Mg4SnTe5 (Immm, no. 71) / rVV10 (remark: doubtful: it includes the strain energy of another functional's geometry) / ΔEf -0.67 eV/atom
Bi2O8ScY (P2, no. 3) / r2SCAN / ΔEf -2.15 eV/atom
CHf2N2Ta (I4/mmm, no. 139) / PBEsol / ΔEf -1.46 eV/atom
Al2WZn (I-4m2, no. 119) / r2SCAN+rVV10 / ΔEf -0.12 eV/atom
PdSbSe (Pmn21, no. 31) / rev-vdW-DF2 (remark: doubtful: it includes the strain energy of another functional's geometry) / ΔEf -0.39 eV/atom
AtO2Sb (Cmcm, no. 63) / r2SCAN+D3(BJ) / ΔEf -0.96 eV/atom
AlGa3In2Sb6 (P1, no. 1) / optB88-vdW (remark: doubtful: it includes the strain energy of another functional's geometry) / ΔEf -0.13 eV/atom
Ni3PdV8 (C2/m, no. 12) / PBEsol / ΔEf -0.15 eV/atom